Computed values

We ran r²SCAN on Cd4Zn2STe5 in P1 and found that its cell parameter a is 4.441 Å, its b-axis lattice constant is 8.901 Å and its lattice parameter c is 9.968 Å.
When Ti2VSi3(010) in Amm2 (film 7.5 angstroms in thickness) is calculated with LDA, the electronic density of states near the Fermi level (within about 0.2 eV) is 0.746 states/eV per atom.
When RhPt5Pd4 in P4/mmm is calculated with HSE06, the computed bandgap energy is 0.00 eV.
We ran r2SCAN+rVV10 on nickel at the silicon position (Ni_Si) in Sc3Si2 in P4/mbm (1 out of 12) and found that its electronic density of states near the Fermi level (within about 0.4 eV) is 0.792 states/eV per atom.
When the (001) surface of RbLiBr2 in P4/nmm (9.6 Å film) is calculated with HISS (remark: doubtful: it includes the strain energy of another functional's geometry), the E_surf is 0.09 J m⁻².
We ran HSE06 on Ba2MgBi2(100) in Cmc21 (film 7.5 angstroms in thickness) and found that its avg. NN distance rNN is 3.123 Å, its film thickness measured between the outermost atomic centers is 5.341 Å and its minimum distance between any two atoms is 2.853 Å.
When selenium at the antimony position (Se_Sb) (site 2 of 3) in In4Ga3Sb7 in R3 (1 out of 14) is calculated with r2SCAN+rVV10+SOC (remark: doubtful: it includes the strain energy of another functional's geometry), the energy of substitution is -0.24 eV.
When Cr8Ru(110) in I4/mmm (film 18.1 angstroms in thickness) is calculated with PBEsol, the vacuum work function is 5.03 eV.
When calcium zirconate(10-11) in R-3 (film 9.2 angstroms in thickness) is calculated with HSE12s, the computed direct band gap is 5.182 eV.
When Li2Mg2BiAs in P-4m2 is calculated with r²SCAN, the average volume per atom is 22.7 A^3/atom.
When Si substituting for Al (2-fold site) in RuAl5 in I4/mcm (2.5% Si) is calculated with PBEsol, the electronic density of states near the Fermi level (within about 0.4 eV) is 0.438 states/eV per atom.
We ran PBEsol on Cr5Pt3 in Cmmm (remark: doubtful) and found that its electronic density of states near the Fermi level (within about 0.4 eV) is 0.858 states/eV per atom, its spin polarisation of the electronic states near the Fermi level is 8.33 % and its max. atomic spin moment ms is 2.274 μ_B.